DFT results

rev-vdW-DF2 + harmonic transition-state theory gives inward transport of atomic hydrogen at the Al₃Ti (110) facet terminated by aluminum (1.4 × 10¹⁴ H atoms/cm², from the preferred subsurface site in the top 2.15 Å to the preferred site 2.15–5 Å deep, tunneling not included) (remark: not checked against measurements) a log₁₀ rate constant (s⁻¹) at 200 °C of 10.9, a log₁₀ rate constant (s⁻¹) at 300 °C of 11.2 and a log₁₀ rate constant (s⁻¹) at 400 °C of 11.5.
BEEF-vdW + harmonic transition-state theory on rescaled rev-vdW-DF2 geometries and vibrations predicts that out-diffusion of F at the tetragonal MoSi₂(112) surface with Si termination (4 F adatoms per cell (4.8 nm⁻²), the most weakly bound one resurfacing from its preferred site at most 2.15 Å deep to its preferred surface site while the rest remain adsorbed) (remark: not checked against measurements; a host atom moved far off its site; the highest saddle may be that of a move along the surface; the saddle leads to a state with a displaced host atom) has a log₁₀ rate constant (s⁻¹) at 200 °C of 2.6, a log₁₀ rate constant (s⁻¹) at 300 °C of 4.5 and a log₁₀ rate constant (s⁻¹) at 400 °C of 5.9.
BEEF-vdW + harmonic transition-state theory on rescaled rev-vdW-DF2 geometries and vibrations predicts that outward hopping of N at the Al termination of NiAl(100) (nitrogen at 1.5 atoms/nm², resurfacing from the most favorable site at most 2.15 Å deep to the most favorable surface site) (remark: not checked against measurements) has a log₁₀ rate constant (s⁻¹) at 200 °C of 10.4, a log₁₀ rate constant (s⁻¹) at 300 °C of 10.9 and a log₁₀ rate constant (s⁻¹) at 400 °C of 11.2.
r²SCAN+rVV10 + harmonic transition-state theory on rescaled rev-vdW-DF2 geometries and vibrations predicts that outward diffusive transport of oxygen at the stepped (211)-oriented Rh surface (7 O adatoms per cell (9.9 nm⁻²), the most weakly bound one resurfacing from its preferred site at most 2.15 Å deep to its preferred surface site while the rest remain adsorbed) (remark: not checked against measurements; the slab may have a lower magnetic state; metastable, as a structure with another adatom moved lies lower; rough, as the saddle is mainly a motion of other atoms; the saddle leads to a state with another adatom moved; almost no barrier, so only a formal rate) has a log₁₀ rate constant (s⁻¹) at 200 °C of 13.0, a log₁₀ rate constant (s⁻¹) at 300 °C of 13.0 and a log₁₀ rate constant (s⁻¹) at 400 °C of 13.1.